Formula, Space group, Case, Theory, D(E) averaged from about 0.2 eV below to about 0.2 eV above E_F [states/eV per atom]
(001) monoclinic NbW2Si6 surface, C2/m, 13.5 Å film, PBE, 0.437
(010) orthorhombic LiBC5 surface, Amm2, 3.8 Å film, PBEsol+D3(BJ), 0.171